Simulation summary

HSE06+D3 gives SeTe2 [P1, No. 1] (+0.5% (001) biaxial strain) a maximum first-shell bond length around selenium of 2.593 Å and an ε⊥ (normal to the (001) plane) of 0.072 %.
PET-OMat-S+D3(BJ) (machine-learned potential) gives 1T-hafnium(IV) selenide [P-3m1, No. 164] a cell volume per atom of 24.3 Å³/atom.
PBEsol predicts that Ge3SiTa4Ti4 [Amm2, No. 38] has a mass density of 9.700 g cm⁻³, a mean nearest-neighbour distance of 2.608 Å, a lattice parameter a of 5.314 Å, a cell parameter along the b axis of 5.314 Å, a c-axis length of 14.08 Å and a ⟨d⟩ from the Ti site to its 5 NNs of 2.672 Å.
PBEsol predicts that Au2S3Si [Cmc2_1, No. 36] has a theoretical band gap of 1.10 eV.
r²SCAN gives AlB2-type yttrium diboride [P6/mmm, No. 191] a room-temperature resistivity of 14.5 uOhm cm. As measured, YB2 (P6/mmm) has a resistivity of 39 μΩ cm (298 K).
HSE06 gives CuO6Sc3 [P-1, No. 2] (+1.5% (010) biaxial strain) a theoretical band gap of 2.07 eV.
MACE-MPA-0 (machine-learned potential) gives BaNi3O4 [Cmmm, No. 65] (remark: doubtful: it relaxed to a cell whose proportions differ from the given one's by over 8%; without LO-TO splitting) a highest-frequency Γ mode without LO–TO splitting of 368 1/cm.
PET-OMAD-S (machine-learned potential) predicts that Al4As3B2P3 [P3m1, No. 156] (remark: without LO-TO splitting) has a highest-frequency Γ mode without LO–TO splitting of 620 1/cm.